DFT results

an O vacancy near the interface of amorphous Al2O3 on amorphous In3GaZn2O8, 2.6 Å into the amorphous In3GaZn2O8 from interface 1, total charge 0, reaction: the O vacancy + H2 → 2 H on its cations by HISS + transition-state theory with a kT/h prefactor (remark: one path at one site in one model; not checked against measurements) => log10 k_−1 (k_−1 in s⁻¹, reverse step, ZPE-corrected) at 125 °C -1.5, log10 k_−1 (k_−1 in s⁻¹, reverse step, ZPE-corrected) at 400 °C 4.6
Si dangling bond (backed by three N) near the interface of SiO2 on Si3N4, 2.0 Å into the amorphous Si3N4 from interface 1, total charge 0, reaction: Si-H → bare Si + H on a nearby anion by HISS + transition-state theory with a kT/h prefactor (remark: one path at one site in one model; the products have a lower arrangement; not checked against measurements) => log10 k_−1 (k_−1 in s⁻¹, reverse step, ZPE-corrected) at 125 °C -5.6, log10 k_−1 (k_−1 in s⁻¹, reverse step, ZPE-corrected) at 400 °C 2.2
intact Zn–O bond near the amorphous HfO$_{2}$/amorphous InGaZn$_{4}$O$_{7}$ interface, 0.2 Å into the amorphous HfO2 from interface 1, total charge 0, reaction: among the atoms of Zn-O + H2O, a step that breaks O-Hf and O-H and forms Ga-O, Zn-O, Zn-O, O-Hf and O-H by HISS + transition-state theory with a kT/h prefactor (remark: one path at one site in one model; a more direct path may be much lower; an end point may not be fully relaxed; the products have a lower arrangement; not checked against measurements) => log10 k_−1 (k_−1 in s⁻¹, reverse step, ZPE-corrected) at 125 °C 10.4, log10 k_−1 (k_−1 in s⁻¹, reverse step, ZPE-corrected) at 400 °C 11.6
•Si≡SiO2 dangling-bond center close to the interface between SiO$_{2}$ and (110)-oriented Si$_{0.75}$Ge$_{0.25}$ biaxially strained to Si, 1.4 Å into the amorphous SiO2 from interface 1, total charge +1, reaction: Si-H → bare Si + H in a nearby bond by r2SCAN + transition-state theory with a kT/h prefactor (remark: one path at one site in one model; the same calculation in HSE06 missed its lab check) => log10 k_−1 (k_−1 in s⁻¹, reverse step, ZPE-corrected) at 125 °C 8.2, log10 k_−1 (k_−1 in s⁻¹, reverse step, ZPE-corrected) at 400 °C 10.4
near-interface oxygen vacancy in the a-Al$_{2}$O$_{3}$/ZnO(11-20) stack, 2.3 Å into the ZnO from interface 1, total charge +1, reaction: H in the O vacancy → the vacancy + H on a nearby anion by r2SCAN + transition-state theory with a kT/h prefactor (remark: one path at one site in one model; the products have a lower arrangement; not checked against measurements) => log10 k_−1 (k_−1 in s⁻¹, reverse step, ZPE-corrected) at 125 °C 10.0, log10 k_−1 (k_−1 in s⁻¹, reverse step, ZPE-corrected) at 400 °C 11.4
a Ge dangling bond (backed by two Ge and one Si) near the interface of SiO2 on relaxed Si0.25Ge0.75(001), 0.5 Å into the Si0.25Ge0.75 from interface 2, total charge 0, reaction: Ge• + H2 → Ge-H + H by RPBE + transition-state theory with a kT/h prefactor (remark: one path at one site in one model; the released atom ends up bonded, not free; the same calculation in HSE06 missed its lab check) => log10 k_−1 (k_−1 in s⁻¹, reverse step, ZPE-corrected) at 125 °C 4.4, log10 k_−1 (k_−1 in s⁻¹, reverse step, ZPE-corrected) at 400 °C 8.1
O vacancy in the vicinity of the a-InGaZnO$_{4}$/a-SiO$_{2}$ interface (model no. 2), 6.4 Å into the amorphous InGaZnO4 from interface 2, total charge 0, reaction: the O vacancy + H2 → 2 H on its cations by r2SCAN + transition-state theory with a kT/h prefactor (remark: one path at one site in one model; not checked against measurements) => log10 k_−1 (k_−1 in s⁻¹, reverse step, ZPE-corrected) at 125 °C -0.9, log10 k_−1 (k_−1 in s⁻¹, reverse step, ZPE-corrected) at 400 °C 4.9
a-HfO$_{2}$/a-In$_{3}$GaZn$_{2}$O$_{8}$ interface with a nearby oxygen vacancy, 1.2 Å into the amorphous HfO2 from interface 2, total charge +2, reaction: H in the O vacancy + H on a nearby anion → the vacancy + H2 by HISS + transition-state theory with a kT/h prefactor (remark: one path at one site in one model; an end point may not be fully relaxed; may include a change elsewhere in the stack; not checked against measurements) => log10 k_−1 (k_−1 in s⁻¹, reverse step, ZPE-corrected) at 125 °C 9.5, log10 k_−1 (k_−1 in s⁻¹, reverse step, ZPE-corrected) at 400 °C 11.1
an O vacancy near the interface of amorphous Al2O3 on amorphous InGaZn4O7, 1.4 Å into the amorphous InGaZn4O7 from interface 2, total charge 0, reaction: the O vacancy + H2 → 2 H on its cations by r2SCAN + transition-state theory with a kT/h prefactor (remark: one path at one site in one model; not checked against measurements) => log10 k_−1 (k_−1 in s⁻¹, reverse step, ZPE-corrected) at 125 °C -2.0, log10 k_−1 (k_−1 in s⁻¹, reverse step, ZPE-corrected) at 400 °C 4.3
a Si dangling bond (backed by three Si) near the interface of Si2N2O on Si(001), 1.0 Å into the Si from interface 2, total charge 0, reaction: Si• + H2 → Si-H + H by HSE06 + transition-state theory with a kT/h prefactor (remark: one path at one site in one model; the released atom ends up bonded, not free; an end point may not be fully relaxed; the path dips below its end; this method missed its lab check) => log10 k_−1 (k_−1 in s⁻¹, reverse step, ZPE-corrected) at 125 °C 3.1, log10 k_−1 (k_−1 in s⁻¹, reverse step, ZPE-corrected) at 400 °C 7.3
SiO$_{2}$/Si(110) interface, Si dangling bond (backed by three Si, a centre of the Pb family) near the interface, 0.9 Å into the Si from interface 1, total charge 0, reaction: Si• + HCl → Si-Cl + H by r2SCAN + transition-state theory with a kT/h prefactor (remark: one path at one site in one model; the released atom ends up bonded, not free; not checked against measurements) => log10 k_−1 (k_−1 in s⁻¹, reverse step, ZPE-corrected) at 125 °C -0.2, log10 k_−1 (k_−1 in s⁻¹, reverse step, ZPE-corrected) at 400 °C 5.4
Ga dangling bond with two Sb and one O back-bond near the Al$_{2}$O$_{3}$/Ga-terminated GaSb(001) interface, 0.2 Å into the GaSb from interface 1, the upper cation-terminated (001) face of GaSb against Al2O3, total charge 0, reaction: Ga• + H2 → Ga-H + H by RPBE + transition-state theory with a kT/h prefactor (remark: one path at one site in one model; the released atom ends up bonded, not free; the products have a lower arrangement; not checked against measurements) => log10 k_−1 (k_−1 in s⁻¹, reverse step, ZPE-corrected) at 125 °C 7.5, log10 k_−1 (k_−1 in s⁻¹, reverse step, ZPE-corrected) at 400 °C 9.9